{"compound": "RbLaSe2", "space_group": "R-3m, No. 166", "method": "r2SCAN+rVV10", "mean Bader basin volume V_Bader of Rb [Å³]": 29.2, "mean Bader basin volume V_Bader of La [Å³]": 22.5, "mean Bader basin volume V_Bader of Se [Å³]": 41.5}
{"compound": "cubic Mn3B7O13Cl boracite", "method": "r2SCAN+U", "mean Bader basin volume V_Bader of Mn [Å³]": 11.6, "mean Bader basin volume V_Bader of B [Å³]": 1.2, "mean Bader basin volume V_Bader of O [Å³]": 12.1, "mean Bader basin volume V_Bader of Cl [Å³]": 30.3}
{"compound": "Zr4RhPd", "space_group": "P4/mcc, No. 124", "method": "r2SCAN", "mean Bader basin volume V_Bader of Zr [Å³]": 18.6, "mean Bader basin volume V_Bader of Rh [Å³]": 22.9, "mean Bader basin volume V_Bader of Pd [Å³]": 22.8}
{"compound": "Ra2Eu(BO3)2", "space_group": "C2/m, No. 12", "method": "r2SCAN", "mean Bader basin volume V_Bader of Ra [Å³]": 27.0, "mean Bader basin volume V_Bader of Eu [Å³]": 17.7, "mean Bader basin volume V_Bader of B [Å³]": 1.7, "mean Bader basin volume V_Bader of O [Å³]": 15.7}
{"compound": "Rh4Al21", "space_group": "Cmce, No. 64", "method": "r2SCAN", "mean Bader basin volume V_Bader of Rh [Å³]": 36.6, "mean Bader basin volume V_Bader of Al [Å³]": 12.6}
{"compound": "K2AgSrCl5", "space_group": "Cmc21, No. 36", "method": "r2SCAN+rVV10", "mean Bader basin volume V_Bader of K [Å³]": 21.1, "mean Bader basin volume V_Bader of Ag [Å³]": 22.5, "mean Bader basin volume V_Bader of Sr [Å³]": 18.5, "mean Bader basin volume V_Bader of Cl [Å³]": 32.9}
{"compound": "BeAlB", "space_group": "F-43m, No. 216", "method": "r2SCAN", "mean Bader basin volume V_Bader of Be [Å³]": 2.2, "mean Bader basin volume V_Bader of Al [Å³]": 4.5, "mean Bader basin volume V_Bader of B [Å³]": 23.6}
{"compound": "C22H32N12O10Zn", "space_group": "P-1, No. 2", "method": "r2SCAN+rVV10", "mean Bader basin volume V_Bader of Zn [Å³]": 8.7, "mean Bader basin volume V_Bader of C [Å³]": 8.4, "mean Bader basin volume V_Bader of O [Å³]": 16.7, "mean Bader basin volume V_Bader of N [Å³]": 13.0, "mean Bader basin volume V_Bader of H [Å³]": 4.4}